The reaction AsH3(g) → AsH2* + H* (dissociative adsorption) at two top atoms that face each other across a trough (bare Si and bare Si) on otherwise H-terminated Si(110) (1.25 nm² surface cell) was studied in r2SCAN+rVV10, where its new As-Si bond length in the product equals 2.40 Å and its new H-Si bond length in the product equals 1.49 Å.